| Compound | System | Method | Remark | Initial-state O 1s core-level binding energy shift relative to the O average in the defect-free film [eV] | Change in the atom's initial-state O 1s binding energy on introducing the defect [eV] |
|---|---|---|---|---|---|
| amorphous InGaZnO4 with a low mass density of 5.24 g cm⁻³ | O atom (bonded to 1 Ga and 2 Zn; 3.85 Å from the defect) at interstitial H (charge -1; as a hydroxyl; nearest metals Zn at 2.4 Å, Zn at 2.4 Å, Ga at 2.6 Å, In at 2.9 Å and In at 3.5 Å) | r²SCAN | not checked against measurements; a learned potential made the glass; it may ionize in a larger cell; metals trap two of the electrons, and in HSE06 such forms are almost never as stable as charge +1; without the cell's charged background, about 0.2 eV higher per unit of positive charge; with the core hole its sign may differ | 0.20 | 0.14 |